Calculated properties

* Pt$_{3}$Si$_{2}$Tm in C2/m, no. 12, (11$\bar{3}$)-oriented surface: r2SCAN (remark: on (11−3), S next to Pt and Tm, H to Pt) r2SCAN dissociative adsorption energy of H$_{2}$S (adjacent fragments) -1.89 eV
* LaPdBi in F-43m, (100) surface: r2SCAN (remark: on (100), next to La and Pd) r2SCAN dissociative adsorption energy of H$_{2}$S (adjacent fragments) -0.83 eV
* InNiPr in P$\bar{6}$2m, no. 189, (11$\bar{2}$1)-oriented surface: r2SCAN (remark: on the PrNi side of (11−21), S next to Ni and Pr, H to In and Pr) r2SCAN dissociative adsorption energy of H$_{2}$S (adjacent fragments) -2.06 eV
* Fe$_{4}$Ni$_{5}$Zn in Pmmm, no. 47, (001)-oriented surface: r2SCAN (remark: on the Ni side of (001), S next to Ni, H to Fe and Ni) r2SCAN dissociative adsorption energy of H$_{2}$S (adjacent fragments) -2.23 eV
* YPd8 in I4/mmm, (301) surface: r2SCAN (remark: on (301), S next to Pd and Y, H to Pd) r2SCAN dissociative adsorption energy of H$_{2}$S (adjacent fragments) -1.86 eV
* CdIn$_{2}$Pd$_{2}$ in P$\bar{3}$m1, no. 164, (11$\bar{2}$0)-oriented surface: r2SCAN (remark: on (11−20), S next to Cd and In, H to Pd) r2SCAN dissociative adsorption energy of H$_{2}$S (adjacent fragments) -0.84 eV
* Mg$_{5}$Pd$_{6}$Sc in P2/m, no. 10, (20$\bar{1}$)-oriented surface: r2SCAN (remark: on (20−1), S next to Mg and Pd, H to Pd) r2SCAN dissociative adsorption energy of H$_{2}$S (adjacent fragments) -1.46 eV
* Ge$_{4}$La$_{3}$Pd$_{7}$ in C2/m, no. 12, (20$\bar{1}$)-oriented surface: r2SCAN (remark: on the Pd side of (20−1), S next to La, H to La and Pd) r2SCAN dissociative adsorption energy of H$_{2}$S (adjacent fragments) -2.14 eV